| formula | symmetry | case | functional | remark | result |
|---|---|---|---|---|---|
| amorphous In-Ga-Zn oxide (In:Ga:Zn = 1:1:2) | - | O atom (neighbours Zn at 1.88 Å (which has 4 O), In at 2.13 Å (5 O), In at 2.26 Å (6 O), In at 2.48 Å (6 O)), defect-free, quenched sample 2, 1 eV broadening, energy scale calibrated to ZnO's measured peak | r2SCAN with a full core hole | such values missed their lab check; a learned potential made the glass | O K-edge absorption onset at a cross section of 0.25 Mb 531.24 eV; O K-edge XAS centroid (528–548 eV) 538.37 eV; O K-edge NEXAFS peak position (1st of 4) 533.0 eV; position of the 2nd of 4 oxygen K-edge absorption peaks 538.8 eV; hν at O K-edge XAS peak 3 of 4 542.0 eV; photon energy of the 4th of 4 absorption maxima at the oxygen K edge 545.6 eV |
| gas-phase negative ion formation via e⁻ + CoI(CO) → Co(CO) + I⁻ | - | - | ωB97M-V//ωB97X-D3(BJ) | not checked against measurements; spin-contaminated | thermochemical reaction threshold ΔE(0 K) 0.55 eV |
| gaseous FeCpH⁻ | - | quartet, anion of: (cyclopentadienyl)hydridoiron | ωB97X-D3(BJ) | - | minimum Fe–C distance between central atom and ligand 2.246 Å; longest center-to-ligand Fe–C distance 2.414 Å; Fe–H distance (center to ligand) 1.647 Å; Cp(centroid)–Fe–H angle 176 deg |
| an O vacancy near the interface of SiO2 on the polar faces of GaN | - | 2.5 Å into the amorphous SiO2 from interface 1, the Ga face, (0001), of GaN against SiO2, at a site bonded to 2 Si | HSE | one site in one model; a metastable level; a lower state of another sort isn't counted; the defect moves or rebonds away from this site; a charge may be bound only by the small cell; this method missed its lab check; includes rebonding | mass-weighted displacement ΔQ between charge states +2 and +1 8.0 amu^½ Å |
| cleavage of the Ta–O bond by HF in water for the TaO(OH)$_2$-OTaO(OH)$_2$ cluster model of Ta$_2$O$_5$ | - | plus 3 explicit H2O, etchant conc. 1 M, route beginning with attachment of the incoming group to the metal | ωB97M-V/SMD//B3LYP-D4 | this method missed its lab check; includes the metal's uptake of water; the metal may hold too few waters; forms with a further bridge, which can be much lower, were left out | free energy of the pre-reaction complex with respect to the isolated reactants at 25 °C -42.0 kJ mol⁻¹; G(TS1) − G(separated reactants) for Ta–F formation at 25 °C -23.1 kJ mol⁻¹; ΔG of the first intermediate (bond unbroken, new non-aqua ligand on the metal) vs. separated reactants at 25 °C -131.5 kJ mol⁻¹; ΔG(separated reactants → TS2) at 25 °C with 2 H transfers in TS2 -56.1 kJ mol⁻¹; relative Gibbs energy ΔG of INT2 (bond uncleaved, incoming non-water group bound to the metal, 25 °C, separated reactants as zero) -105.0 kJ mol⁻¹; G(TS3, Ta-O breaking) − ΣG(isolated reactants) at 25 °C -37.4 kJ mol⁻¹ |
| P42/mnm phase of SnO$_2$ in which titanium substitutes for 2.08% of the tin atoms (5.7×10²⁰ dopants per cm³) | - | non-SOC calculation, ordered array of neutral impurities, host at its undoped r2SCAN lattice constants | TASK on r2SCAN geometries | not checked against measurements | energy shift of the top of the valence band on doping, with the cores of the host atoms lined up 0.018 eV; remaining spectral weight at the top of the valence band 99 %; fraction of the valence band edge state on titanium 0.0 %; doping-induced conduction band edge shift (aligned at the host cores) 0.070 eV; remaining spectral weight at the bottom of the conduction band 98 %; CBM weight on Ti 0.3 % |
| amorphous hydrogenated silicon carbonitride (a-SiCN:H) containing 39 at.% hydrogen (Si$_{36}$N$_{22}$C$_{28}$H$_{54}$ model) | - | reaction Si-CH3 + CH3OH → Si-OCH3 + CH4 of one molecule with one Si-CH3 bond, at one 1.87 Å bond picked as typical, with the attacked Si bonded to 1 H and 3 C, and the leaving C to 3 H and 1 Si at angles of 105°, 113° and 114° to the bond, at the transition state | r2SCAN+rVV10 | the glass is a bond-switching model | net charge on the attacked Si by Bader partitioning 2.73 e; partial charge (Bader) on the leaving C -0.54 e; Bader charge on the O atom of the molecule -1.25 e; net atomic charge of the transferred H from Bader analysis 0.44 e |
| Ni$_4$Sc$_3$Ge$_4$ | No. 71 | r²SCAN geometry, a < b < c setting | LAK + Boltzmann transport with a constant mean free path | the same calculation in r2SCAN missed its lab check | ordinary R$_H$ (B ∥ a, B → 0, 295 K) 2.11 ×10⁻¹⁰ m³/C; weak-field ordinary Hall coefficient at 295 K with the magnetic field along the b axis 1.88 ×10⁻¹⁰ m³/C; ordinary weak-field Hall coefficient at 295 K with the field along the c axis (negative for electron-like carriers) 0.499 ×10⁻¹⁰ m³/C; directionally averaged low-field Hall coefficient R$_0$ at T = 295 K 1.50 ×10⁻¹⁰ m³/C |
| fluorite CoSi$_2$ Σ11 (113)[1$\bar{1}$0] symmetric tilt boundary with Sn replacing Si | - | segregant areal density 1.07 nm^-2 | RPBE | not checked against measurements | segregation energy at the most favorable site relative to the corresponding bulk CoSi$_2$ site, negative if segregating -0.86 eV |
| interstitial H near the interface of Al2O3 on Al0.25Ga0.75N(0001) | - | 4.6 Å into the Al0.25Ga0.75N from interface 1, the Ga face, (0001), of Al0.25Ga0.75N against Al2O3, bonded to 1 N at charge +1, bonded to 1 Al + 2 Ga at charge -1 | HSE | one site in one model; the H stays a proton, with its electrons on the stack's own atoms; its depth differs with its charge; this method missed its lab check | defect effective U parameter centered on charge state 0 -1.68 eV |
| V_O in a-InGaZnO$_4$ (cooling rate 270 K/ps) | - | sample-averaged, Fermi level at the conduction band minimum (n-type limit), ½O$_2$ reference | HSE06 (relaxed in HSE06) | a learned potential made the glass; not checked against measurements | E$_f$ + E$_m$ (lowest formation energy, long-range migration barrier), q = +2 3.65 eV |
| the reaction RuF5* → RuF4* + F* on Ru/Si-terminated CsCl-type RuSi(110) | - | - | rev-vdW-DF2 | this method missed its lab check | forward activation barrier from the adsorbed reactant 0.56 eV; apparent activation barrier, referenced to the gas-phase reactant -3.60 eV |